Simulation summary

H-transfer step from adsorbed SiH$_2$ to the W(110) surface, SiH$_2$* → SiH* + H*
functional: rev-vdW-DF2
stretched Si-H bond length in the TS geometry (bond breaking): 1.99 Å
abs(ν$_{imag}$) at the TS, rigid slab: 493 cm-1
transition-state net Bader charge of the adsorbate: -0.47 e
ZPE(TS) − ZPE(reactant state): -0.05 eV

aqueous cleavage of the Si-H bond of Si(OSiH3)3-H (a cluster model of silicon's native oxide) by water (helped by H3PO4), 3 added explicit waters, c(etchant) = 1 mol/L, along the associative path
functional: ωB97M-V/SMD//B3LYP-D4
remark: this method missed its lab check
ΔG‡ component at 25 °C from the electronic energy in vacuum: 22.9 kJ mol⁻¹
implicit solvation contribution to the free energy barrier at 25 °C: 34.4 kJ mol⁻¹
zero-point correction to the Gibbs free energy barrier at 25 °C: -6.5 kJ mol⁻¹
ΔH‡_thermal (25 °C, excl. ZPE): -2.8 kJ mol⁻¹
activation entropy term −TΔS‡ at 25 °C: 65.5 kJ mol⁻¹

Zn adatom on Zn(1 ML)/Cu(100), pseudomorphic
functional: r2SCAN+rVV10
remark: the added element's arrangement is assumed
distance to the closest Zn atom at the energetically most favorable site: 2.54 Å
adsorption height at the most stable site, measured from the clean surface's topmost atom: 1.78 Å
Bader charge in the ground-state adsorption site: 0.03 e
absolute Hirshfeld spin moment of the adatom at its most stable site: 0.00 μB

gas-phase reaction Zr(OMe)4 → Zr(OMe)3 + OMe
functional: a collision-limit estimate on ωB97M(2)//PBE0-D3(BJ)
remark: not checked against measurements
log10 k$_∞$ (s⁻¹), upper bound, 200 °C: -31.6
log10 k$_∞$ (s⁻¹), upper bound, 300 °C: -22.5
log10 k$_∞$ (s⁻¹), upper bound, 400 °C: -16.1

amorphous Ga2O3, O atom (neighbours Ga at 1.90 Å (which has 4 O), Ga at 1.91 Å (4 O), Ga at 1.96 Å (5 O); 2.48 Å from the defect) at an O vacancy (charge +2; the missing O was bonded to 3 Ga; nearest metals Ga at 2.3 Å, Ga at 2.4 Å, Ga at 2.7 Å, Ga at 3.0 Å and Ga at 3.3 Å)
functional: LAK with a full core hole on r2SCAN geometries
remark: such values missed their lab check; a learned potential made the glass
defect-induced shift of the same atom's O K-edge onset: -0.17 eV
defect-induced shift of the same atom's O K-edge absorption centroid: -0.24 eV

gaseous GeH2Et2, name: diethylgermane
functional: binary-encounter-Bethe (BEB) theory on Hartree-Fock orbitals with an ωB97M-V threshold
remark: not checked against measurements
total cross section for ionization by electron impact at 10 eV: 0.0143 Å²
total cross section for ionization by electron impact at 12 eV: 0.401 Å²
total cross section for ionization by electron impact at 15 eV: 1.86 Å²
total cross section for ionization by electron impact at 20 eV: 5.38 Å²
total cross section for ionization by electron impact at 30 eV: 10.5 Å²
total cross section for ionization by electron impact at 50 eV: 14.5 Å²

amorphous In-Ga-Zn-O (In:Ga:Zn = 3:1:2), In atom (neighbours O at 2.02, 2.09, 2.14 and 2.21 Å; H at 1.81 Å; nearest metal Zn at 3.01 Å; 1.81 Å from the defect) at an O vacancy holding two H (charge +2; as one H on metal and a hydroxyl; the missing O was bonded to 4 In; nearest metals In at 2.0 Å, In at 2.2 Å, In at 2.3 Å, In at 2.5 Å and Ga at 3.5 Å)
functional: r2SCAN ΔSCF
remark: not checked against measurements; a learned potential made the glass; includes a lasting rearrangement of the glass; without the cell's charged background, about 0.2 eV higher per unit of positive charge
E$_B$(In 3d) − ⟨E$_B$(In 3d, defect-free film)⟩: 0.17 eV

amorphous In-Ga-Zn-O (In:Ga:Zn = 4:1:1), Zn atom (bonded to 4 O at 1.89 to 2.09 Å), pristine structure from quench run 4
functional: r2SCAN
remark: such values missed their lab check; a learned potential made the glass; the sign means little, as η is near 1
⁶⁷Zn quadrupolar coupling constant C_Q: -22.5 MHz
electric field gradient asymmetry parameter: 0.96

gas-phase reaction RuOF4 → RuF4 + O
functional: a collision-limit estimate on PBE0-D3(BJ) with Lindemann falloff
remark: not checked against measurements; the products need a change of spin
log10(k$_{max}$ / s⁻¹) at 300 °C in 100 Pa N$_2$, with k$_{max}$ an upper bound on the rate constant: -11.1

α-Al$_2$O$_3$ (R-3c)
functional: HSE06 (as a correction to r2SCAN forces)
a-axis lattice constant: 4.751 Å
unit-cell parameter c: 12.973 Å
measured: a = 4.759, c = 12.989 Å (α, corundum (ruby), single crystal, ruby, about 0.05% Cr2O3)

amorphous ternary oxide containing indium and zinc in a mole ratio of 1 to 3, O atom (bonded to 1 In and 3 Zn; 3.15 Å from the defect) at an O vacancy holding one H (charge +1; as H on metal; the missing O was bonded to 1 In and 3 Zn; nearest metals Zn at 1.9 Å, Zn at 1.9 Å, Zn at 2.5 Å, In at 2.7 Å and In at 3.3 Å)
functional: r2SCAN
remark: not checked against measurements; a learned potential made the glass; the structure isn't a minimum in HSE06; without the cell's charged background, about 0.2 eV higher per unit of positive charge; with the core hole its sign may differ
initial-state O 1s binding energy relative to the average for oxygen in the defect-free film: 0.14 eV
initial-state chemical shift of the O 1s XPS binding energy from the same atom's defect-free value: 0.28 eV

cubic Si (Fd-3m), substitutional Fe on the Si site at the 90° Shockley partial dislocation, Burgers vector 1/6⟨112⟩, line along ⟨110⟩, glide plane (111), core structure: glide set, with the double-period reconstruction, one defect per 15.4 Å of line
functional: r2SCAN
nearest-neighbor distance of Fe in bulk, q = -1: 2.37 Å
Löwdin charge of Fe in the bulk, charge state -1: 0.96 e
Hirshfeld μ(Fe), bulk site, charge state -1: 3.45 μB

the aqueous cleavage of the Si-O bond of Si(OH)3-OPO(OH)2 (a cluster model of phosphosilicate glass) by acid hydrolysis with H3O⁺, 3 further explicit waters, etchant at 1 mol/L, associative path
functional: ωB97M-V/SMD//B3LYP-D4
remark: this method missed its lab check; probably too high, as the hydronium must stay beside the bond
reactant-complex free energy at 25 °C, referenced to the free reactants: 10.1 kJ mol⁻¹
free energy of intermediate 1 (adduct) at 25 °C with respect to the separated reactants: 38.7 kJ mol⁻¹
second-intermediate free energy referenced to the free reactants (adduct, 25 °C): 59.1 kJ mol⁻¹
ΔG(separated reactants → product complex) at 25 °C: 15.3 kJ mol⁻¹

Σ59 (553)[1-10] symmetric tilt grain boundary in rock-salt HfN
functional: r2SCAN
remark: a lower structure may exist; may depend on the cell's size
closest Hf-Hf approach: 2.93 Å
shortest Hf-N contact: 2.11 Å
closest N-N approach: 2.69 Å

H atom transfer from adsorbed CH$_2$CHCHC to the Al-terminated θ-CuAl$_2$(001) surface, leaving CHCHCHC*
functional: harmonic transition-state theory on optB88-vdW//rev-vdW-DF2
remark: the same calculation in rev-vdW-DF2 missed its lab check on barriers
log10 of the forward rate coefficient in s⁻¹ at 200 °C: 0.7
log10 of the forward rate coefficient in s⁻¹ at 300 °C: 2.9
log10 of the forward rate coefficient in s⁻¹ at 400 °C: 4.4
log₁₀(k_−1/s⁻¹), reverse step, per site with θ = 1 for each reacting adsorbate, T = 300 °C: 7.6

reaction Ru(acac)2(CO)2(g) + 6 Al(C2H5)3(g) → RuAl6(s) + 2 CH3CCC(CH3)O(g) + 11 C2H4(g) + 7 C2H6(g) + 2 CO(g) + H2(g) + 2 H2O(g), acac: acetylacetonate
functional: rev-vdW-DF2
remark: this method missed its lab check, putting depositions too far uphill
electronic contribution to the reaction energy: 8.25 eV
ΔG$_{rxn}$ (200 °C, each gas at 1 bar): -4.55 eV
ΔG$_{rxn}$ (300 °C, each gas at 1 bar): -6.99 eV
ΔG$_{rxn}$ (400 °C, each gas at 1 bar): -9.38 eV